Simulation summary

* vacuum-separated HfO2 (010) slab containing 6 cation planes and constructed from the non-centrosymmetric orthorhombic structure (space group Pca2_1), P ∥ c, 2 HCl(ads) per face, 26 Å² cell: LDA on r2SCAN+rVV10 geometries (remark: not checked against measurements; sensitive to the arrangement of H) magnitude of the vacuum potential step across the slab 0.00 eV
* gas-phase dissociative ionization e⁻ + AlCl3(NCMe) → AlCl2(NCMe)⁺ + Cl + 2 e⁻, NCMe: acetonitrile: ωB97M-V//ωB97X-D3(BJ) (remark: not checked against measurements) thermochemical onset at 0 K 10.98 eV
* bare (110) face of tungsten, reaction [C6H5N3]* + Mo(CO)6 → [C6H5N3]Mo(CO)5* + CO at a full inhibitor layer of benzotriazole (bound by benzotriazole → C6H5N3*; 2.0 per nm²), 1.48 nm² surface unit cell, gas-phase pressure of 10 Pa: transition-state theory on r2SCAN+rVV10 (remark: not checked against measurements; with estimated vibrations) log10(ν / s⁻¹) of the reaction out of the adsorbed state at 250 °C 13.1, log10 of the first-order rate constant for reaction of the adsorbed species, in s⁻¹, at 250 °C 0.3
* adsorbate-free Ir (111) facet, F atom (bonded to Ir of the surface; one of 3 alike) of reacted SF6 (split into F3S (on Ir) and 3 × F (on Ir)), areal coverage of 0.98 per square nanometer: RPBE ΔSCF on r2SCAN+rVV10 geometries (remark: its lab check passed, but had no case like this; other products may be lower) F 1s binding energy (referenced to the Fermi level, calibrated to one measured line) 682.04 eV